First-principles data

| Crystal | Symmetry | System | Functional | Remark | Result |
|---|---|---|---|---|---|
| wurtzite GaN | P63mc | B on Ga's site next to F on N's site, charge +1, spin 1/2, about C1 symmetry, nucleus: Ga with 4 N at 1.93 to 1.96 Å, 3.15 Å from the atom with the most spin | PBEsol on HSE06 geometries | this charge is never the stable one | quadrupole coupling eQVzz/h of ⁶⁹Ga 2.69 MHz; net spin on the atom (in its Voronoi cell) 0.011 electrons |
| monoclinic Ga2O3 | - | vacancy–In complex (Vac(O)–In(Ga)), charge +1, spin 1/2, on the Ga site with 4 O at a mean 1.84 Å and the O site with 3 Ga at a mean 1.91 Å, about Cs symmetry, nucleus: Ga with 6 O at 1.92 to 2.08 Å, 3.53 Å from the atom with the most spin, mean of 2 alike | HSE06 | this charge is never the stable one | quadrupole coupling eQVzz/h of ⁶⁹Ga 12.5 MHz; field-gradient asymmetry η 0.31; net spin on the atom (in its Voronoi cell) 0.002 electrons; net s spin on the atom (in its PAW sphere) 0.001 electrons; net p spin on the atom (in its PAW sphere) 0.001 electrons; net d spin on the atom (in its PAW sphere) 0.001 electrons |